According to r²SCAN+U shifted to the HSE06 gap, MgFe2(PO4)2 (space group P1) has a refractive index at long wavelengths of 1.70, an electronic permittivity of 2.89, a refractive index at 589 nm of 1.72, a birefringence at long wavelengths of 0.017, a birefringence at 589 nm of 0.019 and a Abbe number of 53.
According to r²SCAN+rVV10, C5H11Cl2NO2PtS (space group P1) has a mean Bader charge (Cl) of -0.55 e.
According to r²SCAN+rVV10 shifted to the HSE06 gap, BaSmCl5 (space group C2/c) (remark: 4f levels left out) has an onset of direct absorption at 1 per μm of 5.61 eV, a calculated onset above band gap of 0.30 eV, an onset of direct absorption at 10 per μm of 6.49 eV, a direct absorption at 589 nm of 0.00 per μm and an efficiency of an ideal solar cell 0.5 μm thick by direct absorption of 0.0 %.
At the r²SCAN+U level, sodium chromium chloride (Na₆CrCl₈) (space group #139) shows a formation energy of -1.94 eV/atom.
According to DFT (r2SCAN), CaAu₂Al₄ intermetallic (space group #62) has a states at the Fermi level per eV per atom of its element (Ca 3d) of 0.30, a states at the Fermi level per eV per atom of its element (Au 5d) of 0.055 and a states at the Fermi level per eV per atom of its element (Al 3p) of 0.28.
According to r²SCAN+rVV10, C₁₃H₁₄N₂O₃S (space group #2) has an electron mass (at 16° from the normal to the ac plane) of 2.6 m_e and an electron mass (at 16° from a) of 3.8 m_e.
At the DFT (r2SCAN) level, calcium vanadium platinum silicide (Ca₂VPt₃Si₄) (space group #115) shows a mean Bader charge (Ca) of 1.42 e, a mean Bader charge (V) of 0.91 e, a mean Bader charge (Pt) of -1.93 e and a mean Bader charge (Si) of 0.51 e.
According to DFT (r2SCAN), yttrium copper gold germanide (Y₂CuAuGe₂) (space group #156) has an interband ε2 (3 eV) of 11 and an interband ε2 (5 eV) of 9.6.
At the DFT (r2SCAN) level, manganese sulfide (Mn₃S₄) (space group #227) shows a formation energy of -0.94 eV/atom.
At the r²SCAN+rVV10 level, sodium thallium bromide (NaTlBr₃) (space group #15) shows a mean Bader basin volume (Na) of 10.7 Å³, a mean Bader basin volume (Tl) of 25.8 Å³ and a mean Bader basin volume (Br) of 40.0 Å³.
According to DFT (r2SCAN), TiPdZn (space group P4/nmm) has a states at the Fermi level of 0.52 per eV per atom.
At the DFT (r2SCAN) level, BiO₇P₂ (space group #4) shows a mean Bader charge (Bi) of 2.40 e, a mean Bader charge (P) of 3.87 e and a mean Bader charge (O) of -1.45 e.
According to r²SCAN+rVV10, rubidium sodium cerium selenide (Rb₂Na₂CeSe₄) (space group #12) has a distance to the next valence band of 0.00 eV.
According to DFT (r2SCAN), BaAu₆Zn intermetallic (space group #166) has a volume of 22.5 Å³/atom.
According to DFT (r2SCAN), AgAsCu₂S₄ (space group #121) has a bulk over shear modulus of 2.98, a longitudinal sound speed of 4.79 km/s, a transverse sound speed of 2.31 km/s, a mean sound speed of 2.59 km/s, a Debye temperature of 287 K and a minimum lattice thermal conductivity of 0.72 W/(m K).
At the DFT (r2SCAN) level, P₄SeY₅ (space group #71) shows a unscreened plasma energy of free electrons of 3.40 eV, a least unscreened plasma energy over polarisations of 2.94 eV, a lowest plasmon of 1.15 eV, a width of clear window above plasmon of 0.49 eV, a sunlight absorbed by an opaque piece of 64 % and a daylight through a 10 nm film of 48 %.